DFT results

At the r²SCAN level, CuCo5Ti6 (Immm, No. 71) shows a maximum atomic magnetic moment μ_max of 1.45 μB, a μ_0M_s of 0.25 T, an absolute value of the spin polarization at EF of 39 % and a magnetic energy difference ΔE = E_other − EFM (lowest-energy other order) of 35 meV per magnetic atom.